DFT results

Q: What does MACE-MPA-0 (machine-learned potential) give for Hf5ScMn2Ru4 (I4/mmm)?
A: The VRH shear modulus G is 91.42 GPa, the isotropic Young's modulus in the Voigt–Reuss–Hill (VRH) scheme is 230.5 GPa, the Γ-point frequency of the computational cell's topmost phonon branch is 263.0 cm-1, the mixing enthalpy with respect to P4/mmm Sc₃MnRu₂ and P4/mmm Hf₃MnRu₂ is -15.59 meV atom⁻¹, the isotropic Poisson ratio (VRH) is 0.261 and the longitudinal wave velocity of the polycrystalline aggregate is 4.829 km s⁻¹.

Q: What does EAM (force field) give for Ni₂Pt₃Co₃ (Immm)?
A: The lowest optical phonon frequency at Γ (imaginary shown as negative) is 90.05 cm-1.

Q: What does HSE06 give for Ag substituting for Zn in Gd2ZnO4 (C2/m) (1 in 4)?
A: The theoretical largest energy gap near the Fermi level is 2.587 eV, the theoretical occupied-unoccupied gap is 1.625 eV, the total magnetic moment per cell is 57 μ_B and the maximum spin magnetic moment on a single atom is 6.933 μ_B.

Task: estimate the PBEsol result for Th4PNAs2O2 (Pm) (remark: doubtful: the cell and its end members may not have kept one structure).
Answer: mixing enthalpy with respect to P2/m Th₂NAsO and P2/m Th₂PAsO 68.17 meV atom⁻¹